Computed values

formula, system, theory, remark, initial-state Ga 1s binding-energy shift (relative to its element's mean in the defect-free film) [eV], initial-state Ga 1s binding-energy shift (relative to the same atom without the defect) [eV]
amorphous indium gallium zinc oxide with an atomic ratio of In:Ga:Zn = 10:1:1, "Ga atom (with a share of the trapped electrons; neighbours O at 1.82, 1.89 and 1.89 Å; nearest metal In at 3.05 Å; 1.81 Å from the defect) at an O vacancy (charge 0; the missing O was bonded to 2 In and 1 Ga; nearest metals Ga at 1.8 Å, In at 2.1 Å, In at 2.6 Å, In at 3.1 Å and In at 3.2 Å)", r²SCAN, not checked against measurements; a learned potential made the glass; it may ionize in a larger cell; with the core hole its sign may differ, 0.13, 0.28
amorphous indium gallium zinc oxide with an atomic ratio of In:Ga:Zn = 1:3:2, "Ga atom (with a share of the trapped electrons; neighbours O at 1.85, 1.89 and 1.92 Å; nearest metal Ga at 2.51 Å; 1.54 Å from the defect) at an O vacancy (charge 0; the missing O was bonded to 1 In and 2 Ga; nearest metals Ga at 1.5 Å, Ga at 1.6 Å, In at 2.7 Å, Zn at 3.3 Å and In at 3.5 Å)", r²SCAN, not checked against measurements; a learned potential made the glass; with the core hole its sign may differ, 0.14, 0.12
amorphous Ga-Zn-O with Ga:Zn = 1:2, "Ga atom (with a share of the trapped electrons; neighbours O at 1.90, 1.92 and 1.94 Å; nearest metal Ga at 2.55 Å; 2.93 Å from the defect) at interstitial H (charge -1; as a hydroxyl; nearest metals Zn at 2.5 Å, Zn at 2.7 Å, Zn at 2.8 Å, Ga at 2.9 Å and Ga at 3.0 Å)", r²SCAN, "not checked against measurements; a learned potential made the glass; it may ionize in a larger cell; metals trap two of the electrons, and in HSE06 such forms are almost never as stable as charge +1; without the cell's charged background, about 0.2 eV higher per unit of positive charge; with the core hole its sign may differ", -0.46, -0.11
InGaZnO4 (amorphous), "Ga atom (bonded to 5 O; 3.60 Å from the defect) at an O vacancy (charge 0; the missing O was bonded to 2 In, 1 Ga and 1 Zn; nearest metals In at 2.1 Å, Zn at 2.2 Å, In at 2.3 Å, Ga at 2.4 Å and Zn at 3.3 Å)", r²SCAN, not checked against measurements; a learned potential made the glass; with the core hole its sign may differ, -0.33, -0.01